Calculated properties

compound; symmetry; system; method; quadrupole coupling eQVzz/h of ¹⁷O [MHz]; net spin on the atom (in its Voronoi cell) [electrons]
cubic Y2O3; Ia-3; F on O's site next to Zr on Y's site, charge +1, spin 1/2, on the Y site with 6 O at a mean 2.28 Å, about C1 symmetry, nucleus: O with 4 Y at 2.24 to 2.31 Å, 4.19 Å from the atom with the most spin; r2SCAN on HSE06 geometries; -0.86; 0.046